DFT results

BaVS3 in Cmc21, (110) surface, 23.0 Å film by MACE-MPA-0 (machine-learned potential) → surface energy 0.27 J/m2
CsCl-type OsAl(110), 10.6 Å thick layer by DFT-LDA → surface energy 2.82 J/m2
Ag4Al3(11-20) in R3m, 7.3 Å thick layer by r2SCAN+D3(BJ) → surface energy 1.30 J/m2
TiSiGe in Fdd2, (010) surface, 8.6 Å film by PET-OMat-S (machine-learned potential) → surface energy 1.50 J/m2
Au5Sn2Sb2 in C2/m, (010) surface, 4.4 Å film by HSE06 hybrid DFT (remark: doubtful: it includes the strain energy of another functional's geometry) → surface energy 0.29 J/m2
LaIr2B2C in I4/mmm, (100) surface, 9.6 Å film by HSE06 hybrid DFT (remark: doubtful: it includes the strain energy of another functional's geometry) → surface energy 2.08 J/m2
Sc4C2F(11-20) in R-3m, 4.9 Å thick layer by DFT (PBEsol) → surface energy 1.86 J/m2
Ca2ZrSnS6(010) in P21/c, 3.5 Å thick layer by r2SCAN meta-GGA (remark: doubtful: it includes the strain energy of another functional's geometry) → surface energy 0.77 J/m2